Calculated properties

amorphous HfO2 with 6.7 OH per nm², reaction O-H* + HfCl4 → O-HfCl3* + HCl at a full inhibitor layer of 1,2-ethanedithiol (bound by ethanedithiol + OH* → C2H5S2* + H2O; 3.3 per nm²), less one molecule per cell,, 1.19 nm² cell, gas at 10 Pa | transition-state theory on optB88-vdW//r2SCAN+rVV10 (remark: not checked against measurements; an unconfirmed saddle; one patch of a glass that a learned potential made; with estimated vibrations) | activation energy for reaction out of the adsorbed state from the Arrhenius equation at 250 °C: 0.89 eV | log10(k/s⁻¹) from the adsorbed state at 250 °C: 4.5 | log10 of the reactive sticking probability at 250 °C: -0.4